Computed values

1. NbPdGe (P-62m): vdW-DF-C09 D(E) averaged from about 0.4 eV below to about 0.4 eV above EF 0.727 states/eV per atom
2. paramontroseite VO2 (Pnma): WC D(E) averaged from about 0.4 eV below to about 0.4 eV above EF 0.496 states/eV per atom, electron spin polarization in an energy window around EF 94.30 %, highest spin moment of any atom 1.012 μ_B
3. L10 VIr, Ag dopant on an Ir site (Ag_{Ir}), 1 out of 16: r²SCAN+D3(BJ)-ATM D(E) averaged from about 0.4 eV below to about 0.4 eV above EF 0.911 states/eV per atom
4. SrFe2In3 (Cmcm), Ru dopant on a Fe site (Ru_{Fe}), 1 out of 8: HSE06 (remark: not the ground state) D(E) averaged from about 0.4 eV below to about 0.4 eV above EF 0.336 states/eV per atom, electron spin polarization in an energy window around EF -7.89 %, cell spin magnetic moment 21.05 μ_B, highest spin moment of any atom 3.201 μ_B